DFT results

Cd2Hg2S3Se [Pmm2]
functional: AM05
formation energy: -0.36 eV per atom

Zr2B [R3m]
functional: HSE06
remark: doubtful: it includes the strain energy of another functional's geometry
formation energy: -0.52 eV per atom

Cd2AsI [I-42d, tetragonal]
functional: r2SCAN+SOC
formation energy: -0.45 eV per atom

RbFrSe4 [C2/m, monoclinic]
functional: HSE06
remark: doubtful: it relaxed to a cell whose proportions differ from the given one's by over 8%
formation energy: -0.60 eV per atom

Mg4BeSe3Te2 [Imm2, orthorhombic]
functional: GGA-PBEsol
formation energy: -0.91 eV per atom

BiAgBaSeS2 [Pm, monoclinic]
functional: r²SCAN
formation energy: -1.04 eV per atom

Al4MoTi3 [C2/m, monoclinic]
functional: r²SCAN
formation energy: -0.41 eV per atom

Ir2As2TeSe [P21, monoclinic]
functional: rev-vdW-DF2
formation energy: -0.36 eV per atom